According to DFT-r2SCAN, L11 PtCu (space group R-3m) has an axial strain ε_a (%) at a volume strain of 1% of 0.31 and a percentage change in lattice constant c for a volume change of 1% of 0.37.
At the DFT-r2SCAN level, monoclinic NbAlO4 (space group C2/m) shows an axial strain ε_a (%) at a volume strain of 1% of 0.35, a relative change in lattice constant b (%) for a volume expansion of 1% of 0.31 and a percentage change in lattice constant c for a volume change of 1% of 0.32.